Computed values

According to r2SCAN, BaSn₂ (P3̄m1) has a plasmonic quality −ε1/ε2 at 555 nm of 0.00, a reflectance at 555 nm of 48 %, a transmittance of daylight through a film 10 nm thick of 21 % and a contrast of the reflectance between polarisations at 555 nm of 8 points.